## BeNaAs [P63/mmc]
SevenNet-l3i5 (machine-learned potential) results
shear modulus (Hill average): 24.45 GPa
Young's modulus (Hill average): 61.67 GPa
elastic constant C11: 131.5 GPa
elastic constant C12: 42.14 GPa
elastic constant C13: 11.62 GPa
elastic constant C33: 49.39 GPa

## GeZr2O6 [C222]
GGA-PBE results
density: 2.861 g/cm³
mean distance to the nearest neighbour: 1.853 Å
lattice constant a: 6.083 Å
lattice constant b: 10.19 Å
lattice constant c: 6.572 Å
mean distance from the Zr site to its 4 nearest neighbours: 1.954 Å

## SiGe [Pmma], +2.4% uniaxial strain along [001]
HSE results
remark: doubtful: it includes the strain energy of another functional's geometry
energy relative to the unstrained cell: 10.02 meV/atom

## ScInN2 [P3m1]
DFT-LDA results
mean electron effective mass: 0.22 electron masses

## WSe2 (tungsten diselenide), nanosheet
PBE0@PBE results
theoretical band gap: 2.68 eV

## Li6AsPO8 [P23]
DFT-LDA results
mean electron effective mass: 0.63 electron masses

## Ga3InS4 [P3m1], on the lattice of InGa3Se4
rVV10 results
lowest optical phonon at the zone centre (negative if imaginary): 13.20 cm⁻¹

## TiWCo4 [F-43m]
MACE-MPA-0 (machine-learned potential) results
shear modulus (Hill average): 80.86 GPa
Young's modulus (Hill average): 214.8 GPa
elastic constant C11: 299.9 GPa
elastic constant C12: 163.0 GPa
elastic constant C44: 90.37 GPa
Poisson's ratio (Hill average): 0.328

## NiAs-type MgTe [P63/mmc]
GGA-PBE results
static dielectric constant: 20.8
experiment: MgTe (β, wurtzite, P63mc): static permittivity 6.1

## TeN2 [P63/mmc], on the lattice of WN2
revPBE results
theoretical band gap: 0.00 eV

## SnSe (tin monoselenide), nanosheet, +1.2% biaxial strain in its plane
GGA-PBEsol results
ionization potential: 4.59 eV

## ZrS2 (zirconium(IV) sulfide), nanosheet, +1.5% biaxial strain in its plane
GGA-PBEsol results
energy relative to the unstrained cell: 5.697 meV/atom
mean in-plane stress, positive in tension: 1.717 N/m

## AgSbF2Br2 [P4mm], -0.5% biaxial strain in the (001) plane
PBE+D3(BJ) results
volume: 21.2 Å³ per atom

## NbNa3O8 [I-42m]
GGA-PBE results
remark: doubtful
mean electron effective mass: 1.64 electron masses

## AlInPSb [P3m1], on the lattice of InAlAsSb
MACE-MPA-0 (machine-learned potential) results
remark: without LO-TO splitting
highest zone-center phonon frequency: 373 cm⁻¹

## As2O3 (arsenic(III) oxide) [Pccn]
GGA-PBEsol results
density: 4.228 g/cm³
mean distance to the nearest neighbour: 1.843 Å
lattice constant a: 4.876 Å
lattice constant b: 12.38 Å
lattice constant c: 5.151 Å
mean distance from the As site to its 5 nearest neighbours: 2.149 Å
experiment: As2O3 (arsenolite, Fd-3m): density 3.89 g/cm³ (molecular As4O6 form)